Cu2Au2Sn (P4/mbm)
functional: r2SCAN
width of hyperbolic range: 0.00 eV
mean interband ε2 from 800 to 2500 nm: 60